Calculated properties

| crystal | symmetry | method | V/N [Å³/atom] |
|---|---|---|---|
| francium tin iodide (Fr2SnI4) | I4/mmm, tetragonal | PBEsol | 51.6 |
| GaAgSe2O8 | C2/m, monoclinic | r2SCAN | 13.3 |
| Hf4GePN2 | P-6m2 | r2SCAN | 14.9 |
| Nb2Ti4CN5 | C2/m, monoclinic | r2SCAN | 10.0 |
| In2AgSbTe2 | Cmc2_1, orthorhombic | r2SCAN | 34.9 |
| TiTeSe2 | Pm | r2SCAN+D3(BJ) | 23.2 |
| ordered Ba0.75Sr0.25O | Cmmm, orthorhombic | HSE06 | 20.1 |
| Rb2AgCoCl6 | P-3m1 | PET-OMat-S (machine-learned potential) | 29.2 |
| InGa5NP4As | R3 | PET-OMAD-S (machine-learned potential) | 19.6 |
| calcium cadmium iodide (CaCdI4) | C2/m, monoclinic | PET-OMAD-S+D3(BJ) (machine-learned potential) | 34.0 |
| strontium tin sulfide (SrSnS2) | Cm, monoclinic | PET-OMAD-S (machine-learned potential) | 25.6 |
| Al2CuAsSe2 | F222, orthorhombic | BEEF-vdW | 23.0 |